{"formula": "Hf2AsO2Cl", "sg": "P21", "xc": "DFT-PBE", "average bond length from Cl to its 3 closest atoms [Å]": 2.715}